Task: estimate the HSE06 result for Ag7In (Fm-3m).
Answer: calculated VBM–CBM gap 0.00 eV

Q: What does HISS give for monoclinic Ca2N2S (#15) (remark: doubtful)?
A: The calculated VBM–CBM gap is 0.46 eV.

Task: estimate the CAM-B3LYP result for MgCd3Te4 (Pmm2).
Answer: calculated direct band gap 4.338 eV

Task: estimate the rev-vdW-DF2 result for Hf2TaNbGe2 (P-4m2).
Answer: ΔE_f -0.57 eV per atom

Task: estimate the r2SCAN+SOC result for trigonal MgIr2Sn2 (#164).
Answer: density of states within about 0.2 eV of the Fermi energy 0.406 states/eV per atom

Q: What does HSE06 give for tetragonal NbVF6 (#139) (+4.5% biaxial strain in the (001) plane)?
A: The largest single-site spin moment (m_max) is 2.450 Bohr magnetons, the elastic strain energy is 40.87 meV atom⁻¹ and the average in-plane normal stress (+ tensile, − compressive) is 7.611 GPa.

Q: What does PET-OMat-S (machine-learned potential) give for hexagonal HfCuGe (#194)?
A: The lowest ω_opt(Γ) (< 0 if imaginary) is 74.30 1/cm.

Q: What does PBEsol+DMFT give for monoclinic NiAg4Sn (#12)?
A: The largest local d moment surviving at long times in the paramagnet is 0.160 Bohr magnetons, the largest instantaneous d-shell moment m_inst is 0.950 Bohr magnetons and the mass enhancement factor is 1.375.